Calculated properties

1. 4-cation-layer free-standing (001) slab of α-PbO2-structured GeO2 (Pbcn), indexed on a 4.3 × 5.3 × 4.8 Å cell, bare: one-shot HSE06 on r2SCAN+rVV10 orbitals and geometries (remark: not checked against measurements) energy of the crystal that it was cut from relative to the bulk rutile (P42/mnm) phase 115 meV per cation